| formula | system | theory | remark | mean Cl-Mg ICOHP (added Cl bonded to 2 Mg) [eV] | mean Cl-Mg bond order ICOBI (added Cl bonded to 2 Mg) |
|---|---|---|---|---|---|
| OH-terminated MgO(111) (initial bridging hydroxyl density 13.1 nm⁻²) with 13.1 OH/nm² exchanged for Cl | cell area 0.92 nm² | r2SCAN+rVV10 | a rebuilt layer, which a real surface needn't reach; from a provisional projection | -1.46 | 0.20 |